Computed values

α-cristobalite SiO2(101) with 4.9 single silanols per nm², reaction O-H* + Ti(OMe)4 → O-Ti(OMe)3* + MeOH (first ligand exchange), 1.63 nm² cell | r2SCAN+rVV10 (remark: so low a frequency is only rough) | lower limit for the imaginary reaction-coordinate frequency of the activated complex 159 cm-1
clean monoclinic HfO2 (-111) surface, reaction SiMe3(NHSiMe3) → SiMe3* + NHSiMe3* (dissociative adsorption), cell area 1.31 nm² | r2SCAN+rVV10 (remark: so low a frequency is only rough) | lower limit for the imaginary reaction-coordinate frequency of the activated complex 55 cm-1
H-terminated Si0.5Ge0.5(100)-(2×1) with one H per dimer atom, etch step (*Ge)SiH3 + *Ge-H → *Ge + *Ge + SiH4(g) (SiH4 leaving, with a neighbour's H; once the site has reacted with 2 H2), at the Si atom initially coordinated to three H at 1.48, 1.48 and 1.49 Å and one Ge at 2.39 Å, breaking the 2.39 Å bond, 1.22 nm² supercell | r2SCAN+rVV10 (remark: one random arrangement of the alloy; so low a frequency is only rough) | lower limit for the imaginary reaction-coordinate frequency of the activated complex 175 cm-1